Within MACE-MPA-0 (machine-learned potential), Ni$_6$AlSn$_2$ (P-62m, No. 189) is found to have a volume of 13 A^3/atom.